compound & space group & method & K$_0$ [GPa] \\
\hline
Ga$_4$AlAs$_3$Sb$_2$ & R3m & PET-MAD-S 1.6 (machine-learned potential) & 59 \\
ordered Sc$_2$In$_{0.5}$Al$_{0.5}$ & P-6m2 & PET-MAD-S 1.6 (machine-learned potential) & 66 \\
Ru2SiP & P4/mmm & vdW-DF2 & 180 \\
HfPdZnSi2 & I-4m2 & PET-OMat-S (machine-learned potential) & 146 \\
Lu$_6$As$_2$PSb$_3$ & C2/m & MACE-MPA-0 (machine-learned potential) & 71 \\
LaZr$_2$Ir$_2$ & I4/mmm & PET-MAD-S 1.6 (machine-learned potential) & 115 \\
Nb$_4$VZn & Amm2 & PET-OMAD-S (machine-learned potential) & 151 \\
SnPt$_2$Se$_6$ & C2/m & rVV10 & 43 \\
SrCa$_3$Cl$_4$Br$_4$ & Cm & SevenNet-l3i5 (machine-learned potential) & 19 \\
AuCuAl & Ama2 & EAM (force field) & 110 \\
Ba4Ge3O10 & I4/mmm & MACE-MPA-0 (machine-learned potential) & 115 \\
Zr$_2$TaNbO$_8$F$_2$ & P2 & PBEsol & 158 \\
ordered Pd$_2$Ge$_{0.5}$Si$_{0.5}$ & P4/mmm & HSE06 & 159 \\
MgInGa4S8 & F-43m & HSE06 & 77 \\
Rb$_2$CaZnF$_6$ & Fm-3m & PET-MAD-S 1.6 (machine-learned potential) & 66 \\
HfZrNi$_4$B$_4$ & Cmmm & MACE-MPA-0 (machine-learned potential) & 208 \\